Formula, Symmetry, System, Theory, Remark, Result
breakdown of SiH₃SiH₂ already adsorbed on molybdenum (321) into SiH₃* and SiH₂*, -, -, rev-vdW-DF2, "the barrier may be far too high, as the path may not begin at the reactant's lowest pose", "Si–Si distance at the transition state (breaking bond) 2.89 Å; ν_imag of the transition state (magnitude, slab frozen) 56 cm⁻¹; net atomic Bader charges summed over the adsorbate in the transition state -0.74 e; zero-point energy correction to the forward activation energy -0.01 eV"
amorphous In-Ga-Zn oxide (In:Ga:Zn = 1:1:2), -, "O atom (bonded to 1 Ga and 3 Zn at 1.86 to 2.19 Å), defect-free, quenched sample 4", HSE06 on r2SCAN geometries, "such values missed their lab check; a learned potential made the glass; the sign means little, as η is near 1", ¹⁷O QCC (C_Q) -3.13 MHz
polar dissociation of an isolated ReCl₃ molecule to ReCl₂⁺ and Cl⁻ by electron impact, -, -, ωB97M-V//ωB97X-D3(BJ), not checked against measurements, thermochemical threshold at 0 K 8.62 eV
Si(111) surface with each topmost Si atom bonded to one H atom, -, "etch step (*Si)3Si• + HBr(g) → (*Si)3SiBr + H(g) (the dangling bond taking Br from HBr), cell area 1.15 nm²", RPBE//r2SCAN+rVV10, r2SCAN+rVV10 missed its lab check on barriers; semilocal DFT tends to lower or remove radicals' barriers, "barrier height ΔE‡ above the adsorbed pre-reaction complex 0.70 eV; TS energy relative to isolated reactants 0.62 eV; activation energy of the reverse reaction starting from the adsorbed products 0.05 eV; overall energy barrier (largest increase from any state to a subsequent one, including desorption) 0.70 eV"
gaseous TaF5(C2H4), -, name: (ethylene)pentafluorotantalum, ωB97X-D3(BJ), -, zero point energy (ZPE) 1.780 eV
P21/c monoclinic phase of Hf₀.₅Zr₀.₅O₂ with Y dopants at 6.25% of cation sites and charge-neutralizing O vacancies at 1.56% of sites, -, "in-plane lattice fixed to the polar phase's (001) plane at +1% biaxial strain, most stable orientation of this phase, one Hf₁₅Zr₁₅Y₂O₆₃ special quasirandom structure", r2SCAN+rVV10, not checked against measurements, calculated electronic band gap (counting any defect levels) 4.2 eV
unsupported (001) nanosheet comprising 6 cationic layers of t-Hf₀.₅Zr₀.₅O₂ (P42/nmc), -, "indexing cell: 3.6 × 3.6 × 5.2 Å, cation order: alternating Hf/Zr planes, surface cell: 2×1, adsorbates: none", r2SCAN+rVV10, not checked against measurements; it may have no barrier to the lower form; only metastable; the k-mesh can miss a band edge, IP (average of both sides) 7.61 eV; Eea averaged over the two sides 3.54 eV; calculated electronic band gap (counting any surface states) 4.1 eV
a free-standing (010) film of 6 cation layers cut from monoclinic (P21/c) HfO2, -, "2×1 cell, bare", one-shot HSE06 on r2SCAN+rVV10 orbitals and geometries, this method missed its lab check; the k-mesh can miss a band edge, "IP (bulk VBM, average of both sides) 9.00 eV"
"Ge(110), with one H on each top Ge atom", -, "etch step (*Ge)(*GeH)2GeF + HF(g) + HF(g) → (*Ge)(*GeH)GeF2 + *GeH2 + HF(g) (HF breaking the Ge-Ge chain bond, with a second HF as the proton's relay), 1.36 nm² cell", RPBE//r2SCAN+rVV10, r2SCAN+rVV10 missed its lab check on barriers, barrier height ΔE‡ above the adsorbed pre-reaction complex 2.43 eV; TS energy relative to isolated reactants 1.98 eV; activation energy of the reverse reaction starting from the adsorbed products 1.14 eV
formation of [Ti(C₉H₆NO)(OH)₃(H₂O)] from [Ti(OH)₄(H₂O)₂] and C₉H₇NO in aqueous solution with release of 2 H₂O, -, "ligand, in any protonation state: 8-hydroxyquinolinate", ωB97M-V/SMD//B3LYP-D4 with no outer waters, "not checked against measurements, and ωB97M-V/SMD's mean absolute error on binding constants is 8.1 log units", log_10 K (25 °C) 9.0; standard molar Gibbs energy of reaction at 25 °C -51.2 kJ mol⁻¹
amorphous InGaZnO_x (In/Ga/Zn molar ratio 4/1/1), -, "Ga atom (bonded to 4 O at 1.85 to 1.91 Å), defect-free, melt-quenched sample 2", HSE06 on r2SCAN geometries, such values missed their lab check; a learned potential made the glass, ⁷¹Ga quadrupole coupling C_Q (eQV_zz/h) 32.7 MHz
amorphous InGaZnO_x (In/Ga/Zn molar ratio 1/2/1), -, "O atom (bonded to 4 Zn; to 3 Zn without the defect; 2.49 Å from the defect) at interstitial H (charge -1; as H on metal; nearest metals Zn at 1.8 Å, In at 1.9 Å, Zn at 2.8 Å, Ga at 3.0 Å and Zn at 3.2 Å)", HSE06 on r2SCAN geometries, such values missed their lab check; a learned potential made the glass; usually not the lowest form at this charge; includes a lasting rearrangement of the glass, ¹⁷O QCC (C_Q) 2.06 MHz
amorphous Ga2O3, -, "O atom (of a hydroxyl; neighbours Ga at 1.83 Å (which has 4 O), Ga at 1.93 Å (5 O); H at 1.019 Å; 1.02 Å from the defect) at interstitial H (charge -1; as a hydroxyl; nearest metals Ga at 2.2 Å, Ga at 2.7 Å, Ga at 3.0 Å, Ga at 3.2 Å and Ga at 3.3 Å)", r2SCAN, "such values missed their lab check; a learned potential made the glass; metals trap two of the electrons, and in HSE06 such forms are almost never as stable as charge +1; includes a lasting rearrangement of the glass", ¹⁷O QCC (C_Q) 6.57 MHz; ηQ 0.38
cubic diindium trioxide, -, "Cu_In defect, 6-coordinate In site, mean In–O bond length 2.18 Å, spin-only moments 3 μB (charge +1) and 2 μB (charge 0)", DD-r2SCAN + one-dimensional multiphonon theory with HSE06 coupling, "the spin is unsure; the host also self-traps holes; from an extrapolated curve; such values missed their lab check badly, and real capture can be far faster", "σp (direct multiphonon, 300 K, q = 0) 4.4e-15 cm²"
the reaction Si2H6* + Cl* → SiH3SiH2* + HCl* on Si-terminated NiSi2(111), -, -, rev-vdW-DF2, not checked against measurements, ΔEr (each adsorbed species calculated separately) 0.63 eV
solid C2H8GeO (SMILES CO[CH2][GeH3]), -, "molecular crystal, space group Pna21, 8 formula units per primitive cell, hypothetical packing copied from the Si analogue", rev-vdW-DF2, this method missed its lab check on differences between like compounds; this functional's sublimation energies depend on the pseudopotentials, energy of sublimation in the static-lattice approximation 46.4 kJ mol⁻¹; ΔH_sub(298 K) estimated as ΔE_static − 2RT 41.4 kJ mol⁻¹; energy required to separate the crystal into isolated molecules frozen at their crystal geometry 47.1 kJ mol⁻¹; intramolecular energy change on going from the crystal conformation to the relaxed gas-phase conformation -0.8 kJ mol⁻¹
an isolated pair of neutral Ni and Rb atoms, -, "lowest electronic state found, relative to the separate atoms", scalar-relativistic LDA, not checked against measurements, pair potential V(r) at r = 0.25 Å 10519.9 eV; pair potential V(r) at r = 0.3 Å 6915.7 eV; pair potential V(r) at r = 0.35 Å 4574.3 eV; pair potential V(r) at r = 0.4 Å 3163.0 eV; pair potential V(r) at r = 0.45 Å 2270.8 eV; pair potential V(r) at r = 0.5 Å 1655.8 eV
outward diffusion of O at the Ru/Si-terminated CsCl-type RuSi(110) surface, -, "1.4 at./nm² of O, subsurface-to-surface migration between the most stable sites, starting depth up to 2.15 Å", r2SCAN+rVV10 on rescaled rev-vdW-DF2 geometries, not checked against measurements, overall barrier height excluding zero-point energy 0.15 eV
monoclinic ZrO2, P21/c, "interstitial H next to interstitial H, charge -1, spin 1/2, about C1 symmetry, nucleus: H with 2 Zr at 1.92 to 2.07 Å and 2 O at 2.17 Å, part of the defect, 3.63 Å from the atom with the most spin", PBEsol on HSE06 geometries, this charge is never the stable one, isotropic hyperfine constant a of the ¹H nucleus -1.50 MHz; ¹H anisotropic hyperfine constant b (A∥ = a + 2b) 0.79 MHz; atomic spin population (Voronoi partitioning) 0.003 electrons
the gas-phase dissociative ionization e⁻ + HfCl3(NCO) → HfCl2(NCO) + Cl⁺ + 2 e⁻, -, -, PBE0-D3(BJ)//ωB97X-D3(BJ), not checked against measurements, thermochemical threshold at 0 K 18.20 eV
amorphous InGaZnO_x (In/Ga/Zn molar ratio 5/1/3), -, "In atom (bonded to 6 O at 2.11 to 2.32 Å), defect-free, melt-quenched sample 2", HSE06 on r2SCAN geometries, "such values missed their lab check, which had only other elements; a learned potential made the glass", ¹¹⁵In quadrupolar coupling constant C_Q 205 MHz
bare (0001)-oriented cobalt surface, -, "O atom (in CH3O2S; bonded to S, and to Co of the surface) of reacted MeSO3H (split into CH3O2S (on Co) and OH (on Co)), adsorption density 1.19 nm⁻²", r2SCAN+rVV10, other products may be lower, "bond distance R(O–S) 1.50 Å; oxygen–cobalt bond distance to the surface 2.19 Å; height along the surface normal, measured from the adsorbate-free slab's topmost heavy atom 2.3 Å"
6-layer MoSe₂ with AbA BcB CaC AbA BcB CaC stacking, -, "stacking notation starts at the bottom, capitals mark anions", optB86b-vdW, not checked against measurements, valence-band maximum (VBM) vs. vacuum above the slab -5.267 eV; conduction-band minimum (CBM) measured from the upper-surface vacuum level -4.428 eV
ZnInGaO₄ (IGZO), "R3m, no. 160", "Na_Zn defect, modeled as ordered, 1 x 10^20 defects per cm^3 of charge -1, ignoring phonon scattering by free carriers, mean over all directions", HSE06 (partly with r2SCAN force constants) + T-matrix and Boltzmann transport, "the same calculation in r2SCAN missed its lab check on dopants that give free carriers; the defect's scattering is probably a little low; the change in the bonds probably reaches beyond the atoms calculated; the real, disordered material conducts heat much less well", "thermal conductivity (lattice part, 200 K) 39.3 W/(m·K); thermal conductivity (lattice part, 400 K) 16.7 W/(m·K); thermal conductivity (lattice part, 600 K) 10.6 W/(m·K)"
hydrolysis of the Si–Ge bond in the SiGe cluster model Si(GeH₃)(OH)₂-GeH₃ by H2O in aqueous solution, -, "microsolvated by 3 additional waters, in pure water, associative channel", ωB97M-V/C-PCM//B3LYP-D4, "this method missed its lab check; in ωB97M-V/SMD it lies below a neighboring minimum, so is no barrier from that side", "Gibbs energy of activation for TS1 measured from the separated reactants (Si-O formation and H transfer, 25 °C) 76.6 kJ mol⁻¹; G(TS3, H transfer) − G(isolated reactants) at 25 °C 48.8 kJ mol⁻¹"
wurtzite-structure GaN containing 25 at.% magnesium and 8.33 at.% tungsten relative to total cations, -, "relaxed lattice parameters and positions (zero stress), one Ga₃₂Mg₁₂W₄N₄₈ SQS, no configurational averaging", r2SCAN, not checked against measurements, kt² 2.8 %
decomposition of chemisorbed or physisorbed ScHI₂ to surface-bound ScI₂ and H on Al/Sc-terminated Al₃Sc(111), -, -, RPBE//rev-vdW-DF2, this method puts whole depositions too far uphill, ΔEr (each adsorbed species calculated separately) -0.12 eV
lutetium rhodium germanide (Lu₄Rh₇Ge₆), "Im3̄m, no. 229", geometry optimized at the r²SCAN level, PBEsol, -, G/A (ballistic) across (001) 0.338 ×10¹⁵ S/m²; G/A (ballistic) across (110) 0.359 ×10¹⁵ S/m²; G/A (ballistic) across (111) 0.361 ×10¹⁵ S/m²
Sr3Ir4Sn4, I-43m, r2SCAN structure, r2SCAN, -, G/A (ballistic) across (001) 0.250 ×10¹⁵ S/m²; G/A (ballistic) across (110) 0.247 ×10¹⁵ S/m²; G/A (ballistic) across (111) 0.241 ×10¹⁵ S/m²
gaseous GaHF2, -, name: difluorohydridogallium, ωB97M-V//ωB97X-D3(BJ), -, contribution of gallium 4p atomic orbitals to the molecular orbital holding the excess electron in the relaxed anion 42 %; contribution of gallium 4s atomic orbitals to the molecular orbital holding the excess electron in the relaxed anion 28 %; contribution of hydrogen 1s atomic orbitals to the molecular orbital holding the excess electron in the relaxed anion 11 %; contribution of fluorine 2p atomic orbitals to the molecular orbital holding the excess electron in the relaxed anion 11 %; added-electron orbital character not attributable to occupied free-atom shells (geometry-optimized anion) 8 %; excess-electron orbital RMS radius (optimised anion) 1.9 Å
amorphous In-Ga-Zn oxide (In:Ga:Zn = 10:1:1), -, "In atom (bonded to 5 O; 2.83 Å from the defect) at an O vacancy holding one H (charge -1; as H on metal; the missing O was bonded to 2 In and 1 Ga; nearest metals Ga at 2.0 Å, In at 2.7 Å, In at 3.0 Å, In at 3.1 Å and In at 3.4 Å)", LAK on r2SCAN geometries, "such values missed their lab check, which had only other elements; a learned potential made the glass; it may ionize in a larger cell; metals trap two of the electrons, and in HSE06 such forms are almost never as stable as charge +1; includes a lasting rearrangement of the glass", ¹¹⁵In quadrupolar coupling constant C_Q -182 MHz
reaction Ir(EtCp)(CO)2* + H* → Ir(CO)2* + EtCpH* on Ir(111), -, EtCpH: 1-ethylcyclopentadiene, optB88-vdW//rev-vdW-DF2, this method puts whole depositions too far uphill, ΔEr (each adsorbed species calculated separately) 0.11 eV